{"compound": "orthorhombic Co25Pb2", "space_group": "#71", "system": "close pair", "method": "PBEsol", "density of states within about 0.4 eV of the Fermi level [states/eV per atom]": 1.093, "spin polarisation near the Fermi level [%]": -58.82, "largest spin moment on one atom [μB]": 1.737}
{"compound": "triclinic ordered Ba2InTe1.5Se2.5", "space_group": "#1", "method": "PBEsol", "density of states within about 0.4 eV of the Fermi level [states/eV per atom]": 0.075}
{"compound": "hexagonal CaMgAl", "space_group": "#189", "system": "Ge replacing Al (next to 6 Ca and 3 Mg), 1 in 9", "method": "HSE06", "density of states within about 0.4 eV of the Fermi level [states/eV per atom]": 0.383}
{"compound": "orthorhombic MoVSe4", "space_group": "#51", "method": "TM", "density of states within about 0.4 eV of the Fermi level [states/eV per atom]": 0.513, "spin polarisation near the Fermi level [%]": -15.26, "largest spin moment on one atom [μB]": 0.659}
{"compound": "monoclinic Co8BC3", "space_group": "#12", "method": "PBEsol+SOC", "density of states within about 0.4 eV of the Fermi level [states/eV per atom]": 1.190, "largest spin moment on one atom [μB]": 0.366, "largest orbital moment on one atom, in size [μB]": 0.019}
{"compound": "Ag4Cu3Al", "space_group": "R3m", "system": "Au substituting for Ag (site 1 of 4), 1 in 16", "method": "r2SCAN+SOC", "density of states within about 0.4 eV of the Fermi level [states/eV per atom]": 0.272}
{"compound": "orthorhombic TaVMo", "space_group": "#74", "method": "BLYP", "density of states within about 0.4 eV of the Fermi level [states/eV per atom]": 0.647}
{"compound": "VF3", "space_group": "Pm-3m", "method": "r2SCAN+rVV10", "density of states within about 0.4 eV of the Fermi level [states/eV per atom]": 0.603, "spin polarisation near the Fermi level [%]": 100, "largest spin moment on one atom [μB]": 1.655}